Calculated properties

Formula; Symmetry; Case; Functional; Result
CdPt7; Fm-3m; -; PET-OMat-S (machine-learned potential); lowest optical phonon frequency at Γ (imaginary shown as negative) 78.89 cm-1
alpha-Ti; P63/mmc; -; DFT-PBE; lowest optical phonon frequency at Γ (imaginary shown as negative) 132.7 cm-1
ZrTaNb2N4; Pmm2; -; SevenNet-l3i5 (machine-learned potential); lowest optical phonon frequency at Γ (imaginary shown as negative) 122.6 cm-1
W3TiS3Se5; P3m1; -; GFN1-xTB (tight binding); lowest optical phonon frequency at Γ (imaginary shown as negative) 11.91 cm-1
YPbNI2; P-6m2; -; rVV10; lowest optical phonon frequency at Γ (imaginary shown as negative) -43.49 cm-1
MoNbCN; R3m; -; MACE-MPA-0 (machine-learned potential); lowest optical phonon frequency at Γ (imaginary shown as negative) -57.80 cm-1
Ta2CoCu; P4/mmm; -; PET-OMat-S (machine-learned potential); lowest optical phonon frequency at Γ (imaginary shown as negative) 92.10 cm-1
MgH4O2Cl2; C2/m; [001]–[010] shear strain: +3.38%; DFT-PBE; "lowest optical phonon frequency at Γ (imaginary shown as negative) 57.04 cm-1; mean electronic dielectric constant ε∞ 2.459; n∞ (orientational average) 1.568"
Mn2Fe3; C2/m; -; MEAM (force field); lowest optical phonon frequency at Γ (imaginary shown as negative) 112.5 cm-1
LiCoOSe; R3m; under 6 GPa pressure; DFT-PBEsol; lowest optical phonon frequency at Γ (imaginary shown as negative) 204.2 cm-1
NiSc; Pm-3m; biaxially strained by -3% in the (001) plane; MACE-MPA-0 (machine-learned potential); lowest optical phonon frequency at Γ (imaginary shown as negative) 180.7 cm-1
NiGeAs; F-43m; -; DFT (LDA); lowest optical phonon frequency at Γ (imaginary shown as negative) 154.3 cm-1
CaIn2P2; P63/mmc; on the lattice of SrIn2P2; PET-MAD-S 1.6 (machine-learned potential); lowest optical phonon frequency at Γ (imaginary shown as negative) 40.12 cm-1
LiAg2; P-3m1; -; DFT-PBEsol; lowest optical phonon frequency at Γ (imaginary shown as negative) 53.73 cm-1
SiO2; P6422; biaxially strained by +1.5% in the (0001) plane; PET-OMat-S (machine-learned potential); lowest optical phonon frequency at Γ (imaginary shown as negative) -69.21 cm-1
TlLuO2; R-3m; -; PET-MAD-S 1.6+D3(BJ) (machine-learned potential); lowest optical phonon frequency at Γ (imaginary shown as negative) 20.12 cm-1
3R-MoTe2; -; -; optB88-vdW; lowest optical phonon frequency at Γ (imaginary shown as negative) 112.6 cm-1
LiPdAl2; Fm-3m; -; DFT-PBEsol; lowest optical phonon frequency at Γ (imaginary shown as negative) 197.2 cm-1
SnSi5Ge6; Cm; -; PET-OMAD-S (machine-learned potential); lowest optical phonon frequency at Γ (imaginary shown as negative) 46.11 cm-1
In3GaP4; P-43m; -3.6% uniaxial strain along [110]; PET-OMat-S (machine-learned potential); lowest optical phonon frequency at Γ (imaginary shown as negative) 64.03 cm-1
YAlO3; Pm-3m; on the lattice of LaAlO3; DFT-PBE; lowest optical phonon frequency at Γ (imaginary shown as negative) -148.4 cm-1
Ti2Ga2SnGe; P4mm; -; SevenNet-l3i5 (machine-learned potential); lowest optical phonon frequency at Γ (imaginary shown as negative) 76.40 cm-1
Au5Sb; R32; -; PET-OMat-S (machine-learned potential); lowest optical phonon frequency at Γ (imaginary shown as negative) 27.16 cm-1
Li2CuI3; P-3m1; -; DFT-PBEsol; "lowest optical phonon frequency at Γ (imaginary shown as negative) 27.46 cm-1; mean electronic dielectric constant ε∞ 5.712"